DFT results

Formula & Symmetry & Case & Functional & Average volume per atom [Å³ per atom] \\
\hline
NiSbO2 & No. 20 & under uniaxial strain of +3% in the [100] direction & r2SCAN meta-GGA & 13.8 \\
ZrMgNa2Se4 & No. 10 & biaxially strained by -0.5% in the (010) plane & r2SCAN meta-GGA & 22.9 \\
Al2GaInSb3As & No. 8 & - & BEEF-vdW & 30.2 \\
wurtzite aluminium phosphide & - & - & PET-OMAD-S (machine-learned potential) & 20.5 \\